Calculated properties

Q: What does hybrid DFT (HSE06) give for a neutral native N interstitial in ordered In0.75Ga0.25N [P-4m2, no. 115] (32-atom cell) (remark: doubtful: the moment doesn't fit the electron count, so bands are partly filled on this k-mesh)?
A: The calculated largest eigenvalue gap in the neighborhood of the Fermi level is 0.503 eV, the calculated E_LUMO − E_HOMO is 0.000 eV, the M_tot per cell is 1.25 μB and the max. atomic spin moment m_s is 0.322 μB.

Q: What does DFT (r2SCAN) give for La8AsSe4S3 [R-3m]?
A: The average DOS within approximately ±0.4 eV of the Fermi level is 0.502 states/eV per atom.

Task: estimate the hybrid DFT (HSE06) result for AgCrTe2 (10-10) [R-3m, no. 166] (3.4 Å film) (remark: doubtful: it includes the strain energy of another functional's geometry).
Answer: surface energy σ 0.49 J m⁻²

Q: What does SOGGA give for an In-for-Tl substitution in Y3Tl [R-3m, no. 166] (under +0.75% of biaxial strain in the (111) plane, 1 in 9)?
A: The substitution energy E_sub is -0.26 eV.

Q: What does DFT (r2SCAN) give for ordered ZnS0.4Se0.2Te0.4 [I-4m2, no. 119]?
A: The m_e* is 0.15 m₀.

Q: What does vdW-DF-cx give for CoPdGe2Si2 (11-20) [R3m, no. 160] (4.0 Å film)?
A: The average DOS within approximately ±0.2 eV of the Fermi level is 0.516 states/eV per atom.

Q: What does hybrid DFT (HSE06) give for the (11-20) surface of Co2NiCu3 [P3m1] (4.9 Å film)?
A: The electron work function is 4.33 eV.

Q: What does TASK give for a neutral Sn vacancy (site 2 of 2) in ZrSn4Se10 [P-3m1, no. 164] (45-atom cell) (remark: doubtful: the cell's symmetry or starting geometry may have kept it from a lower structure)?
A: The M_tot per cell is 0.222 μB and the max. atomic spin moment m_s is 0.058 μB.